First-principles data

We ran PBE0 on tistarite (Ti2O3) and found that its single-crystal elastic constant C33 is 292 GPa, its single-crystal elastic constant C44 is 59.8 GPa and its single-crystal elastic constant C66 is 99.2 GPa.

We ran PBE+U on mullite-type Mn2BiO5 and found that its single-crystal elastic constant C33 is 242 GPa, its single-crystal elastic constant C44 is 67.1 GPa and its single-crystal elastic constant C66 is 60.7 GPa.

When cubic MnKF3 is calculated with PBE, the single-crystal elastic constant C33 is 99.9 GPa, the single-crystal elastic constant C44 is 23.1 GPa and the single-crystal elastic constant C66 is 23.1 GPa. Experimentally, it has a C44 of 25.6 GPa (perovskite, single crystal, 298 K, Brillouin light scattering).

We ran rev-vdW-DF2 on rock-salt NaCl and found that its single-crystal elastic constant C33 is 57.4 GPa, its single-crystal elastic constant C44 is 12.7 GPa and its single-crystal elastic constant C66 is 12.7 GPa. Measurements on it find a C44 of 12.8 GPa (293 K) and a C66 of 12.8 GPa (single crystal).

We ran LAK on chalcopyrite SnZnAs2 and found that its single-crystal elastic constant C33 is 92.1 GPa, its single-crystal elastic constant C44 is 46.4 GPa and its single-crystal elastic constant C66 is 46.1 GPa.

We ran vdW-DF-cx on cubic Mg2Si and found that its single-crystal elastic constant C33 is 117 GPa, its single-crystal elastic constant C44 is 45.6 GPa and its single-crystal elastic constant C66 is 45.6 GPa. Experimentally, it has a C44 of 46.4 GPa (300 K).

We ran optB86b-vdW on orthorhombic Ni2Si and found that its single-crystal elastic constant C33 is 335 GPa, its single-crystal elastic constant C44 is 53.0 GPa and its single-crystal elastic constant C66 is 66.2 GPa.

When Mo2BC [Cmcm] is calculated with RPBE, the single-crystal elastic constant C33 is 541 GPa, the single-crystal elastic constant C44 is 168 GPa and the single-crystal elastic constant C66 is 172 GPa.

When B1 BaSe is calculated with PBE+D3, the single-crystal elastic constant C33 is 92.4 GPa, the single-crystal elastic constant C44 is 14.8 GPa and the single-crystal elastic constant C66 is 14.8 GPa.

We ran r²SCAN+D3 on LaNiO2 [P4/mmm] and found that its single-crystal elastic constant C33 is 265 GPa, its single-crystal elastic constant C44 is 49.7 GPa and its single-crystal elastic constant C66 is 91.1 GPa.

When rock-salt HfC [Fm-3m] is calculated with AM05, the single-crystal elastic constant C33 is 552 GPa, the single-crystal elastic constant C44 is 173 GPa and the single-crystal elastic constant C66 is 173 GPa. In the lab, it shows a C44 of 180 GPa (B1 NaCl, 298 K).

When baddeleyite (ZrO2) is calculated with r²SCAN+D4, the single-crystal elastic constant C33 is 234 GPa, the single-crystal elastic constant C44 is 89.4 GPa and the single-crystal elastic constant C66 is 133 GPa.

When Ga5Y3O12 garnet is calculated with rVV10, the single-crystal elastic constant C33 is 255 GPa, the single-crystal elastic constant C44 is 83.9 GPa and the single-crystal elastic constant C66 is 83.9 GPa. In the lab, Ga5Y3O12 (Ia-3d) shows a C44 of 95.52 GPa (garnet, single crystal).

We ran r²SCAN0 on wurtzite ZnO [P6_3mc] and found that its single-crystal elastic constant C33 is 231 GPa, its single-crystal elastic constant C44 is 43.3 GPa and its single-crystal elastic constant C66 is 45.3 GPa. In experiments on it, the C33 is 218 GPa (zincite, single crystal, 298 K), the C44 is 42.5 GPa (hexagonal, single crystal, 293 K) and the C66 is 44 GPa (hexagonal, single crystal).

When PtAs2 [Pa-3] is calculated with revPBE, the single-crystal elastic constant C33 is 279 GPa, the single-crystal elastic constant C44 is 65.0 GPa and the single-crystal elastic constant C66 is 65.0 GPa.

When grossular garnet Al2Ca3Si3O12 is calculated with PBE+D3, the single-crystal elastic constant C33 is 305 GPa, the single-crystal elastic constant C44 is 97.2 GPa and the single-crystal elastic constant C66 is 97.2 GPa. Experiment gives it a C44 of 102.9 GPa (grossular garnet, single crystal, 300 K).